Calculated properties

compound & space group & case & functional & result \\
\hline
Cd3Zn2Se2Te3 & Imm2 & (010) surface, 8.7 Å film & HISS & electron affinity χ 3.63 eV \\
Mg₁₅Y & P6̄m2 & Pb_Mg defect (site 1 of 5), sublattice concentration 1/45 & DFT (LDA) & D(E) averaged from about 0.4 eV below to about 0.4 eV above EF 0.447 states/eV per atom \\
NiO & R-3m & Ge substituting for O, 1 in 32 & DFT-PBEsol & total magnetization of the cell 0.000 μB; highest spin moment of any atom 1.322 μB \\
SrAgAuSiTe₃Se & P1 & - & DFT (LDA) & mh* (harmonic average over directions) 0.280 m₀ \\
SrIn₅(100) surface & Cmmm & d_slab = 7.0 Å & HISS & computed E_gap 0.00 eV \\
TlSe-type In₀.₅Ga₀.₅Te & - & - & DFT (r2SCAN) & lattice parameter a 8.533 angstrom; unit cell dimension c 6.784 angstrom \\
In₆P₅As & Pm & S_P defect (site 2 of 5), sublattice concentration 1/10 & DFT (r2SCAN) & energy of substitution 0.15 eV \\
TiMo2Si2C5 & R3m & neutral Si vacancy (site 1 of 2), 40-atom cell & rev-vdW-DF2 & D(E) averaged from about 0.4 eV below to about 0.4 eV above EF 0.394 states/eV per atom \\